With SCAN, we obtain for ordered Ga₀.₆Al₀.₄As₀.₂Sb₀.₈ (R3m, #160) (-2.4% [0001] uniaxial strain, lateral dimensions fixed) a density of states N(E) averaged over approximately EF ± 0.2 eV of 0.042 states/eV per atom. With HSE06+D3(BJ), we obtain for ordered SnS₀.₅Se₀.₅Te (P3m1, #156) a density of states N(E) averaged over approximately EF ± 0.2 eV of 0.119 states/eV per atom, a G_VRH of 22.22 GPa, a VRH-averaged elastic modulus E of 56.44 GPa, a single-crystal elastic constant C11 of 98.11 GPa, a single-crystal elastic constant C12 of 38.61 GPa and a single-crystal elastic constant C13 of 22.65 GPa. Calculations on W₃Nb₅ (P4/mmm, #123) with LDA yield a density of states N(E) averaged over approximately EF ± 0.2 eV of 0.797 states/eV per atom. Calculations on Ni₂InCa₂ (Immm, #71) with vdW-DF-cx yield a density of states N(E) averaged over approximately EF ± 0.2 eV of 0.718 states/eV per atom. With MGGAC, we obtain for NbBiPb₂O₆ (P4/mmm, #123) a density of states N(E) averaged over approximately EF ± 0.2 eV of 0.180 states/eV per atom. With PBEsol, we obtain for Pd₂YCa (P4/mmm, #123) a density of states N(E) averaged over approximately EF ± 0.2 eV of 0.484 states/eV per atom, an average Fermi velocity of 5.954 10⁵ m/s, a G_VRH of 30.78 GPa, a VRH-averaged elastic modulus E of 80.60 GPa, a single-crystal elastic constant C11 of 113.9 GPa and a single-crystal elastic constant C12 of 54.25 GPa. With SOGGA, we obtain for Ga₂AgZr (P4/mmm, #123) a density of states N(E) averaged over approximately EF ± 0.2 eV of 0.348 states/eV per atom and an average Fermi velocity of 6.394 10⁵ m/s. Calculations on SbTe₅ (P2/m, #10) (+1% (001) biaxial strain) with OFR2 yield a density of states N(E) averaged over approximately EF ± 0.2 eV of 0.460 states/eV per atom, an elastic strain energy of 0.634 meV/atom and an average in-plane stress (tensile positive) of 0.346 GPa. Calculations on AlCu₇ (P6̄m2, #187) with HISS+SOC (remark: doubtful) yield a density of states N(E) averaged over approximately EF ± 0.2 eV of 0.149 states/eV per atom. Calculations on SiGe₄C (P3m1, #156) with LDA yield a density of states N(E) averaged over approximately EF ± 0.2 eV of 0.090 states/eV per atom. Calculations on TaNbCo6 (Fm-3m) with PBEsol yield a density of states N(E) averaged over approximately EF ± 0.2 eV of 0.979 states/eV per atom, a G_VRH of 151.3 GPa, a VRH-averaged elastic modulus E of 382.1 GPa, a single-crystal elastic constant C11 of 414.9 GPa, a single-crystal elastic constant C12 of 194.8 GPa and a single-crystal elastic constant C44 of 187.3 GPa. Calculations on Ga4PN2Sb (P-4m2) with PBEsol yield a density of states N(E) averaged over approximately EF ± 0.2 eV of 0.245 states/eV per atom. Calculations on Ga₃Ni₂Ru (P4/mmm, #123) with PBEsol yield a density of states N(E) averaged over approximately EF ± 0.2 eV of 0.396 states/eV per atom, a G_VRH of 77.11 GPa, a VRH-averaged elastic modulus E of 203.8 GPa, a single-crystal elastic constant C11 of 254.5 GPa, a single-crystal elastic constant C12 of 163.6 GPa and a single-crystal elastic constant C13 of 143.2 GPa. With r2SCAN, we obtain for WTaGe (P4/nmm, #129) a density of states N(E) averaged over approximately EF ± 0.2 eV of 0.618 states/eV per atom, a polarization-averaged intraband plasma energy of 4.293 eV, a free-carrier plasma energy in the ab plane of 4.849 eV, an unscreened plasma frequency along c of 2.874 eV, a direction-averaged resistivity scaling figure of merit (ρ0λ) of 12.07 10⁻¹⁶ Ω m² and an ab-plane ρ × λ of 9.866 10⁻¹⁶ Ω m². Calculations on AlZnSc₂ (P4/mmm, #123) with PBEsol yield a density of states N(E) averaged over approximately EF ± 0.2 eV of 0.627 states/eV per atom, an average Fermi velocity of 3.461 10⁵ m/s, a G_VRH of 48.64 GPa, a VRH-averaged elastic modulus E of 122.1 GPa, a single-crystal elastic constant C11 of 111.8 GPa and a single-crystal elastic constant C12 of 65.13 GPa. With vdW-DF-cx, we obtain for MoP (P-6m2) a density of states N(E) averaged over approximately EF ± 0.2 eV of 0.391 states/eV per atom and an average Fermi velocity of 6.223 10⁵ m/s. Calculations on ZrMoC (P31m) with HSE12 yield a density of states N(E) averaged over approximately EF ± 0.2 eV of 0.344 states/eV per atom. With OFR2, we obtain for WMoSi2C4 (P3m1) a density of states N(E) averaged over approximately EF ± 0.2 eV of 0.399 states/eV per atom. Calculations on Ta2Ti3Mn (R-3m) with SCAN+rVV10 yield a density of states N(E) averaged over approximately EF ± 0.2 eV of 0.807 states/eV per atom. Calculations on WLaN₂ (P4/mmm, #123) with HSE06 yield a density of states N(E) averaged over approximately EF ± 0.2 eV of 0.286 states/eV per atom and an average Fermi velocity of 7.962 10⁵ m/s. Calculations on Al₄AuRh₃ (P4/mmm, #123) with HISS+SOC yield a density of states N(E) averaged over approximately EF ± 0.2 eV of 0.180 states/eV per atom. With LDA, we obtain for NiAs-type NbS (under uniaxial strain of +2% in the [11̄00] direction) a density of states N(E) averaged over approximately EF ± 0.2 eV of 0.622 states/eV per atom, an average Fermi velocity of 5.333 10⁵ m/s, an elastic strain energy of 3.415 meV/atom and a σ (uniaxial, tension positive) of 3.726 GPa. With HSE12, we obtain for Al4N2PSb (Pm) (+1% uniaxial strain along [001]) a density of states N(E) averaged over approximately EF ± 0.2 eV of 0.092 states/eV per atom. With optB88-vdW+SOC, we obtain for Cr2FeAl (Pmmm) (+2.4% biaxial strain in the (001) plane, other dimensions held) (remark: doubtful) a density of states N(E) averaged over approximately EF ± 0.2 eV of 0.875 states/eV per atom, a maximum local spin moment of 1.551 μB and a highest atom-resolved orbital moment mL in absolute value of 0.035 μB.